Calculated properties

- tetragonal YCuSi (P4/nmm, no. 129): AM05 DOS within ~0.2 eV of EF 0.392 states/eV per atom
- YCdAl (P63/mmc): DFT (LDA) DOS within ~0.2 eV of EF 0.698 states/eV per atom
- orthorhombic AgCuCoSn (Pmmm, no. 47): r2SCAN+rVV10 DOS within ~0.2 eV of EF 0.618 states/eV per atom, mean Fermi velocity ⟨vF⟩ 3.893 10⁵ m/s
- tetragonal CoAl2 (I4/mmm, no. 139): MS-B86bl DOS within ~0.2 eV of EF 0.533 states/eV per atom, mean Fermi velocity ⟨vF⟩ 2.954 10⁵ m/s
- trigonal Co4Pd3Ni3 (P3m1, no. 156): HISS DOS within ~0.2 eV of EF 0.265 states/eV per atom, spin polarization near the Fermi level -23.61 %, maximum atom-resolved spin moment 2.092 μB
- tetragonal NaAu5Zn (I-4m2, no. 119), fixed SrAu5Zn cell: DFT-r2SCAN (remark: doubtful: the k-mesh, or the interpolation on it, may be too coarse) DOS within ~0.2 eV of EF 0.242 states/eV per atom
- WAs (I41md): DFT-PBEsol DOS within ~0.2 eV of EF 0.632 states/eV per atom, mean Fermi velocity ⟨vF⟩ 4.094 10⁵ m/s
- B2 LuZn (Pm-3m, no. 221), (001)-plane biaxial strain: -0.8%: DFT-PBEsol DOS within ~0.2 eV of EF 0.856 states/eV per atom, mean Fermi velocity ⟨vF⟩ 3.939 10⁵ m/s, E_strain 0.693 meV per atom, mean in-plane normal stress in the tension-positive convention -0.750 GPa